DFT results

Compound & System & Method & Remark & Lowest-formation-energy charge state at the VBM of monoclinic ZrO2 [e] & Equilibrium charge state q for EF at the monoclinic ZrO2 CBM [e] \\
\hline
interstitial H near the monoclinic ZrO2(001)/amorphous SiO2 interface & z = 0.1 Å into a-SiO2 (z = 0 at interface 1), nearest bonded atoms 1 O at q = +1, 1 Si and 1 Zr at q = -1 & DFT-HSE06 & one site in one model; shallow levels aren't counted & 1 & -1 \\